Calculated properties

We ran hybrid DFT (HSE06) on Al_{i}× in Al5 In1 Sb6 [P3m1] (48 atoms/cell) and found that its theoretical largest eigenvalue gap in the neighborhood of the Fermi level is 0.521 eV and its theoretical occupied-unoccupied gap is 0.000 eV.
When a neutral Rb vacancy in CsRbPdSe2 [Imm2] (35-atom cell) is calculated with hybrid DFT (HSE06) (remark: doubtful: the k-mesh, or the interpolation on it, may be too coarse), the theoretical largest eigenvalue gap in the neighborhood of the Fermi level is 1.773 eV.
We ran DFT-PBEsol on Si_{i}× in O8 Si3 Ti1 [C2] (24 atoms/cell) and found that its theoretical largest eigenvalue gap in the neighborhood of the Fermi level is 2.397 eV and its theoretical occupied-unoccupied gap is 1.075 eV.
When Co_{Ni} in Ni1 O2 Rb3 [P42/mnm] (1 of 4 replaced) is calculated with r²SCAN+rVV10, the theoretical largest eigenvalue gap in the neighborhood of the Fermi level is 0.751 eV and the theoretical occupied-unoccupied gap is 0.751 eV.
We ran SG4 on SnGeO4 [C2/m] and found that its theoretical largest eigenvalue gap in the neighborhood of the Fermi level is 2.326 eV and its theoretical occupied-unoccupied gap is 2.326 eV.
We ran PBE0 on BaHSI [P63mc] and found that its theoretical largest eigenvalue gap in the neighborhood of the Fermi level is 5.650 eV and its theoretical occupied-unoccupied gap is 5.650 eV.
When Hg_{i}× in Cd1 Hg1 Te5 Zn3 [Cm] (30 atoms/cell) is calculated with DFT-PBEsol, the theoretical largest eigenvalue gap in the neighborhood of the Fermi level is 0.245 eV and the theoretical occupied-unoccupied gap is 0.245 eV.
We ran DD-RSH-CAM on S_{Se} in Ge1 Hg1 K2 Se4 [I-42m] (1 of 16 replaced) and found that its theoretical largest eigenvalue gap in the neighborhood of the Fermi level is 2.995 eV and its theoretical occupied-unoccupied gap is 2.995 eV.
We ran MGGAC on Sn2Ge3Te5 [R3m] and found that its theoretical largest eigenvalue gap in the neighborhood of the Fermi level is 0.540 eV and its theoretical occupied-unoccupied gap is 0.540 eV.
We ran hybrid DFT (HSE06) on H_{O} (site 4 of 6) in O8 P2 W1 [P-1] (1 of 32 replaced) (remark: doubtful: a hybrid seldom loses a moment, so this one has probably kept a false state from its start) and found that its theoretical largest eigenvalue gap in the neighborhood of the Fermi level is 3.295 eV, its theoretical occupied-unoccupied gap is 0.000 eV, its total spin magnetic moment of the cell is 0.000 Bohr magnetons and its largest atomic spin magnetic moment is 0.149 Bohr magnetons.
When In substituting for Ga in Ga2Al4P3Sb3 [P-4m2] (12.5% In) is calculated with hybrid DFT (HSE06), the theoretical largest eigenvalue gap in the neighborhood of the Fermi level is 1.015 eV and the theoretical occupied-unoccupied gap is 1.015 eV.
We ran optB88-vdW on Al8 As5 P1 Sb2 [Pm] and found that its theoretical largest eigenvalue gap in the neighborhood of the Fermi level is 0.976 eV and its theoretical occupied-unoccupied gap is 0.976 eV.
We ran hybrid DFT (HSE06) on Ag1 Ba1 La1 S3 [C2/m] and found that its theoretical largest eigenvalue gap in the neighborhood of the Fermi level is 2.084 eV and its theoretical occupied-unoccupied gap is 2.084 eV.
We ran hybrid DFT (HSE06) on RbScTl2Cl6 [R3] and found that its theoretical largest eigenvalue gap in the neighborhood of the Fermi level is 4.998 eV and its theoretical occupied-unoccupied gap is 4.998 eV.
When Sn_{P} in K1 P1 Zn1 [P63/mmc] (1 of 8 replaced) is calculated with hybrid DFT (HSE06) (remark: doubtful), the theoretical largest eigenvalue gap in the neighborhood of the Fermi level is 0.663 eV, the total spin magnetic moment of the cell is 0.000 Bohr magnetons and the largest atomic spin magnetic moment is 0.000 Bohr magnetons.
We ran GW (G0W0 from r²SCAN) on Va_{O}× (site 1 of 4) in O6 Sc2 Sr1 Ti1 [Pmn21] (40 atoms/cell) and found that its theoretical largest eigenvalue gap in the neighborhood of the Fermi level is 2.804 eV and its theoretical occupied-unoccupied gap is 1.914 eV.